[RPBE] cubic BAs [F-43m], -0.8% biaxial strain in the (001) plane: energy relative to the unstrained cell = 1.694 meV/atom, mean in-plane stress, positive in tension = -2.347 GPa
[LAK] cubic tungsten(VI) oxide, ε_[001] = +1.6%, uniaxial: energy relative to the unstrained cell = 6.415 meV/atom, uniaxial stress, positive in tension = 9.373 GPa
[CHGNet 0.3.0 (machine-learned potential)] tantala [Cmmm, no. 65], ε_[010] = -1%, uniaxial: energy relative to the unstrained cell = 0.958 meV/atom, uniaxial stress, positive in tension = -2.112 GPa
[rigid-ion Morse (force field)] cassiterite (stannic oxide), +0.75% (110) biaxial strain: energy relative to the unstrained cell = 2.124 meV/atom, mean in-plane stress, positive in tension = 3.723 GPa
[optB88-vdW] Li4TaBiV2O12 [R3], +0.8% biaxial strain in the (0001) plane (remark: doubtful: it includes the strain energy of another functional's geometry): energy relative to the unstrained cell = -1.322 meV/atom
[PET-OMat-S (machine-learned potential)] MnFe3B4 [Pm, no. 6], +1% (001) biaxial strain: energy relative to the unstrained cell = 2.220 meV/atom, mean in-plane stress, positive in tension = 4.371 GPa
[PET-MAD-S 1.6 (machine-learned potential)] W2TiGeSi5 [I4mm, no. 107], +1% (001) biaxial strain: energy relative to the unstrained cell = 3.283 meV/atom, mean in-plane stress, positive in tension = 3.694 GPa
[r²SCAN] HfTi3N4 [C2/m, no. 12], under biaxial strain of -3% in the (100) plane, other dimensions fixed (remark: doubtful): energy relative to the unstrained cell = 41.22 meV/atom
[PBE+D3(BJ)] NbWSe4 [C2/m], +1% biaxial strain in the (100) plane: energy relative to the unstrained cell = 2.471 meV/atom, mean in-plane stress, positive in tension = 2.030 GPa
[GGA-PBE] In2PAs [R3m], +2.4% biaxial strain in the (0001) plane, other dimensions held: energy relative to the unstrained cell = 12.28 meV/atom, mean in-plane stress, positive in tension = 2.779 GPa
[PET-MAD-S 1.6+D3(BJ) (machine-learned potential)] InGaS3 [Cm, no. 8], +1.5% (010) biaxial strain: energy relative to the unstrained cell = 3.612 meV/atom, mean in-plane stress, positive in tension = 1.768 GPa
[PET-OMat-S (machine-learned potential)] HfZrVN3 [P3m1, no. 156], -2.4% (0001) biaxial strain: energy relative to the unstrained cell = 14.61 meV/atom, mean in-plane stress, positive in tension = -8.813 GPa
[PET-OMAD-S (machine-learned potential)] In2GaAlN4 [Cm, no. 8], ε_[100] = +1.5%, uniaxial: energy relative to the unstrained cell = 1.775 meV/atom, uniaxial stress, positive in tension = 2.916 GPa
[PET-OMAD-S (machine-learned potential)] In2YAlN4 [P3m1, no. 156], under biaxial strain of +2.25% in the (0001) plane, other dimensions fixed: energy relative to the unstrained cell = 13.37 meV/atom, mean in-plane stress, positive in tension = 6.230 GPa
[PET-OMat-S (machine-learned potential)] NbVO4 [I4_1md, no. 109], ε_[001] = -4.5%, uniaxial: energy relative to the unstrained cell = 20.74 meV/atom, uniaxial stress, positive in tension = -12.38 GPa
[GFN1-xTB (tight binding)] Ga4PN3 [P-43m], +2% biaxial strain in the (111) plane, other dimensions held: energy relative to the unstrained cell = 7.496 meV/atom, mean in-plane stress, positive in tension = 3.774 GPa
[r²SCAN] W2TeO9 [P4/mmm, no. 123], -2% (001) biaxial strain: energy relative to the unstrained cell = 25.50 meV/atom, mean in-plane stress, positive in tension = -15.33 GPa
[PET-OMat-S (machine-learned potential)] Al2PAs [R3m], +1.2% biaxial strain in the (0001) plane: energy relative to the unstrained cell = 3.272 meV/atom, mean in-plane stress, positive in tension = 1.926 GPa
[PET-OMAD-S (machine-learned potential)] dolomite CaMgC2O6 [R-3], -3.6% biaxial strain in the (0001) plane, other dimensions held: energy relative to the unstrained cell = 25.26 meV/atom, mean in-plane stress, positive in tension = -11.53 GPa
[EDIP (force field)] SiC [P3m1], -3% biaxial strain in the (10-10) plane: energy relative to the unstrained cell = 29.70 meV/atom, mean in-plane stress, positive in tension = -15.77 GPa
[PBE+D3(BJ)] TiSnS4 [P-3m1, no. 164], under biaxial strain of +1.6% in the (0001) plane, other dimensions fixed: energy relative to the unstrained cell = 5.029 meV/atom, mean in-plane stress, positive in tension = 2.559 GPa
[CHGNet 0.3.0 (machine-learned potential)] CuFeV4O12 [P-1, no. 2], ε_[100] = +0.5%, uniaxial: energy relative to the unstrained cell = 0.036 meV/atom, uniaxial stress, positive in tension = 0.184 GPa
[GGA-PBEsol] IrCo2Pt [C2/m, no. 12], under biaxial strain of +2% in the (001) plane, other dimensions fixed (remark: doubtful): energy relative to the unstrained cell = 17.53 meV/atom
[PBE+D3] GeSiS4 [I-4], -1.5% uniaxial strain along [001]: energy relative to the unstrained cell = 0.307 meV/atom, uniaxial stress, positive in tension = -0.295 GPa